Calculated properties

1. PtPdGeSi(100) (Pmn21), thickness t = 5.4 Å: DFT-PBE ⟨dNN⟩ 2.428 Å, separation of the film's two opposite outermost atomic planes 3.579 Å, shortest interatomic distance 2.377 Å